Q: What does MS2 give for a 2D form of molybdenum disulfide (MoS₂) (two layers, turned 180°, S over a hollow)?
A: The ionisation energy is 5.62 eV.

Q: What does optB88-vdW give for a 2D form of GeSc₂Se₂Te₂ (remark: doubtful)?
A: The ionisation energy is 5.50 eV.

Task: estimate the vdW-DF-cx result for a 2D form of Bi₂SeTe₂ (two layers, turned 180°, Te over Te).
Answer: ionisation energy 5.27 eV

Q: What does HSE06@PBE give for a 2D form of platinum disulfide (PtS₂) (two layers, turned 180°, S over a deeper S) (remark: doubtful)?
A: The ionisation energy is 6.26 eV.